Crystal, Space group, Method, Theoretical VBM–CBM gap [eV]
cesium tin phosphide Cs₂SnP₂, Ibam, hybrid DFT (HSE06), 2.06